DFT results

When Ta2Nb2VN5 (tantalum niobium vanadium nitride) [P-6m2] is calculated with r2SCAN, the atomic volume is 10 Å^3/atom.

We ran r2SCAN on intermetallic Ni2Sn3 [P-3m1] (at the lattice parameters of Ni2In3) and found that its lowest zone-center optical phonon frequency (negative if imaginary) is 55.54 cm^-1, its ab-plane electron-phonon resistivity at room temperature is 42.72 micro-ohm cm, its phonon resistivity ρ_ph parallel to c at room temperature is 34.40 micro-ohm cm, its λ_ep is 0.976 and its average distance an electron travels between collisions at room temperature is 3.040 nm.

When ZrTiSe4 [P2/m] (-1.5% biaxial strain in the (100) plane) is calculated with rVV10, the length of lattice vector a is 6.169 Å, the cell length b is 3.652 Å, the c lattice constant is 6.329 Å, the crystal density is 5.299 g/cm3, the nearest-neighbor distance averaged over all atoms is 2.616 Å and the smallest first-neighbour distance of zirconium is 2.689 Å.

When intermetallic Ta3Pd2 [I4/mmm] is calculated with r2SCAN, the length of lattice vector a is 3.276 Å, the c lattice constant is 15.56 Å, the crystal density is 15.03 g/cm3, the nearest-neighbor distance averaged over all atoms is 2.742 Å and the mean bond length at the Ta site for 14-fold coordination is 2.991 Å.